We ran GGA-PBEsol on the neutral zinc vacancy (site 1 of 2) in monoclinic Cd₃Zn₂SSe₄ (Cm, monoclinic) (30-atom supercell, elemental reference states) and found that its formation energy is 3.2 eV.
We ran r²SCAN on a neutral Bi vacancy in SmBi2O4Br (P4/mmm) (32-atom cell, from the pure elements) (remark: doubtful: the cell isn't fully relaxed) and found that its formation energy is 5.3 eV.
When a neutral Cu vacancy in Ni2Cu3Al3 (P-62m) (24-atom cell, from the pure elements) is calculated with SevenNet-0 (machine-learned potential), the formation energy is 0.8 eV.
We ran HSE on neutral tin on the germanium site (site 2 of 2) in tetragonal SnGe₅N₈ (I4̄, tetragonal) (28-atom supercell, elemental reference states) (remark: doubtful: it includes the strain energy of another functional's geometry) and found that its formation energy is 0.6 eV.
When a neutral interstitial oxygen atom in triclinic CuI₃ (P1̄, triclinic) (Cu-rich limit, 32-atom supercell) is calculated with r²SCAN+D3(BJ)-ATM (remark: doubtful: it includes the strain energy of another functional's geometry), the formation energy is 0.2 eV.
We ran PET-OMat-S (machine-learned potential) on neutral interstitial tellurium in monoclinic Ge₄SeTe₃ (Cm, monoclinic) (24-atom supercell, elemental reference states) and found that its formation energy is 1.9 eV.
When the neutral cadmium vacancy (site 5 of 6) in monoclinic Cd₆SSe₃Te₂ (Pm, monoclinic) (24-atom supercell, elemental reference states) is calculated with DFT-LDA (remark: doubtful: it includes the strain energy of another functional's geometry), the formation energy is 3.2 eV.
When neutral vanadium on the hafnium site (site 1 of 2) in tetragonal Hf₄VC₅ (I4/mmm, tetragonal) (50-atom supercell, elemental reference states) is calculated with MACE-MPA-0 (machine-learned potential), the formation energy is 1.7 eV.
When the neutral molybdenum vacancy (site 6 of 7) in triclinic W₂Mo₁₃ (P1̄, triclinic) (Mo-rich limit, 30-atom supercell) is calculated with GGA-PBEsol, the formation energy is 3.2 eV.
We ran DFT-LDA on a neutral Zn vacancy (site 2 of 4) in SrCa3Zn8 (Cm) (36-atom cell, from the pure elements) (remark: doubtful: it includes the strain energy of another functional's geometry) and found that its formation energy is 1.7 eV.
We ran r²SCAN+D3(BJ) on a neutral Li interstitial in KBaVF6 (P3m1) (27-atom cell, from the pure elements) (remark: doubtful: it includes the strain energy of another functional's geometry) and found that its formation energy is -1.5 eV.
When the neutral platinum vacancy in hexagonal PtAu (P6₃/mmc, hexagonal) (Pt-rich limit, 48-atom supercell) is calculated with GGA-PBEsol, the formation energy is 1.3 eV.